| Formula | Space group | Theory | Average partial charge on cadmium by Bader partitioning [e] | Average partial charge on gallium by Bader partitioning [e] | Average partial charge on antimony by Bader partitioning [e] | Average partial charge on tellurium by Bader partitioning [e] |
|---|---|---|---|---|---|---|
| rhombohedral CdGaSbTe | R3m, rhombohedral | r²SCAN+rVV10 | 0.50 | 0.47 | -0.38 | -0.59 |